Computed values

Within DFT-PBEsol, cluster of 5 Ru atoms on Pt(111) (unreacted with the surface) (remark: the same calculation in r2SCAN+rVV10 missed its lab check) is found to have an energy of the heaped or upright form less the flat-lying form of 0.24 eV.
a 2-atom Cu cluster on monolayer WS2 (unreacted with the surface) was studied in r2SCAN+rVV10 (remark: this method missed its lab check), where its energy of the heaped or upright form less the flat-lying form equals -0.11 eV.
a cluster of 4 In atoms on the bare AlN(10-10) surface (unreacted with the surface) was studied in r2SCAN+rVV10 (remark: this method missed its lab check), where its energy of the heaped or upright form less the flat-lying form equals 0.77 eV.
Within HSE06+D3(BJ)//r2SCAN+rVV10, gold cluster (n = 4) on a bare monoclinic-phase HfO2(-111) substrate (unreacted with the surface) (remark: the same calculation in r2SCAN+rVV10 missed its lab check; the flat form isn't level) is found to have an energy of the heaped or upright form less the flat-lying form of 0.02 eV.
Within r2SCAN+rVV10, a 5-atom Co cluster on monolayer WSe2 (unreacted with the surface) (remark: this method missed its lab check; rests on an intact structure that is metastable against reacting with the surface) is found to have an energy of the heaped or upright form less the flat-lying form of -0.40 eV.
cluster of 5 Rh atoms on Ru(0001) (unreacted with the surface) was studied in DFT-PBEsol (remark: the same calculation in r2SCAN+rVV10 missed its lab check), where its energy of the heaped or upright form less the flat-lying form equals 1.57 eV.
a 6-atom Mo cluster on bare RuAl(110) (unreacted with the surface) was studied in DFT-PBEsol (remark: the same calculation in r2SCAN+rVV10 missed its lab check), where its energy of the heaped or upright form less the flat-lying form equals 0.65 eV.
Within rev-vdW-DF2, Ag_6 cluster on α-cristobalite SiO2(101) functionalized with F at 4.9 per nm² (unreacted with the surface) (remark: the same calculation in r2SCAN+rVV10 missed its lab check) is found to have an energy of the heaped or upright form less the flat-lying form of 0.20 eV.
Within DFT-PBEsol, a 5-atom Cu cluster on Si(100)-(2×1), with one NH2 and one H on each dimer, and every NH2 on the same side of the row (unreacted with the surface) (remark: the same calculation in r2SCAN+rVV10 missed its lab check; an atom lies within the surface; may include a change of the surface itself; rests on an intact structure that is metastable against reacting with the surface) is found to have an energy of the heaped or upright form less the flat-lying form of -0.19 eV.
cluster of 4 W atoms on Ta(110) (unreacted with the surface) was studied in r2SCAN+rVV10 (remark: this method missed its lab check), where its energy of the heaped or upright form less the flat-lying form equals 2.28 eV.
Within RPBE, an adsorbed indium cluster of 4 atoms on the clean Ti-terminated TiN(111) surface (unreacted with the surface) (remark: the same calculation in r2SCAN+rVV10 missed its lab check; a larger cell may hold a lower, longer shape; the slab's magnetism may be an artefact) is found to have an energy of the heaped or upright form less the flat-lying form of 0.86 eV.
a cluster of 4 Pd atoms on the clean Ta termination of θ-TaN(0001) (unreacted with the surface) was studied in DFT-PBEsol (remark: the same calculation in r2SCAN+rVV10 missed its lab check; a larger cell may hold a lower, longer shape), where its energy of the heaped or upright form less the flat-lying form equals 2.67 eV.